Computed values

GGA-PBEsol predicts that Li<sub>2</sub>CS<sub>2</sub>O (Cc, #9) has an energy of mixing from Li2CO3 and Li2CS3 in the C2/c structure of 38.06 meV/atom.